First-principles data

With r²SCAN, we obtain for La3Rh7Au2 (#12) a length of lattice vector a of 9.359 Å, a b of 5.403 Å and a c-axis lattice parameter of 9.402 Å.
With r²SCAN, we obtain for Sc3GaAl2N6 (Pm) a length of lattice vector a of 5.287 Å, a b of 3.053 Å and a c-axis lattice parameter of 7.485 Å.